crystal & case & functional & remark & result \\
\hline
H/GaN(000$\bar{1}$) & reaction InCH3(g) → InCH3* (adsorption of a growth species), H on three top atoms in four, 1.05 nm² cell & HSE06-D3(BJ)//r2SCAN+rVV10 & not checked against measurements & adsorption energy E$_{ads}$ (negative if bound) -1.38 eV \\
bare TiSi$_2$ (001) substrate (C54 phase) & Ti atom (bonded to 4 Br, and to 2 Si and 2 Ti of the surface) of intact adsorbed TiBr4, coverage 0.64 per nm² & r2SCAN+rVV10 & the thin slab distorts; the surface is metastable, as it has a lower form; partly dissociated, with a bond stretched by over 18% & smallest bonded Ti–Br distance 2.52 Å; maximum Ti–Br bond length 2.87 Å; adsorbate–substrate bond distance d(Ti–Si) 2.47 Å; d(Ti–Ti) to the surface 3.10 Å; Δz above the uppermost heavy atom of the adsorbate-free surface 2.0 Å \\
ZnO & lithium substitutional on zinc next to a magnesium substitutional on zinc, charge 0, spin 1/2, about Cs symmetry, nucleus: O with 3 Zn at 2.01 to 2.02 Å, with the most spin & DFT-HSE06 & - & ¹⁷O isotropic hyperfine coupling constant -46.7 MHz; anisotropic ¹⁷O hyperfine coupling constant b (A∥ = a + 2b) -112 MHz; e²qQ/h for ¹⁷O -12.0 MHz; quadrupolar asymmetry parameter η$_Q$ 0.00; atomic spin population (Voronoi partitioning) 0.748 electrons; N$_s$↑ − N$_s$↓ in the atom's PAW sphere 0.011 electrons \\
substrate-free Hf$_{0.5}$Zr$_{0.5}$O$_2$ film 6 cation layers thick, cut parallel to the ($\bar{1}$11) plane of the monoclinic P21/c crystal & Hf and Zr in alternate planes, 2×1 cell, bare, doped with 2 Y for Hf and 1 O vacancy per 88 Å² cell, dopants in the second cation layer & LDA on r2SCAN+rVV10 geometries & the same calculation in r2SCAN+rVV10 missed its lab check; includes a move of the O vacancy to the surface & dopant segregation energy E$_{seg}$ referenced to the film's middle layers (negative when segregation is favoured) -0.338 eV per Y \\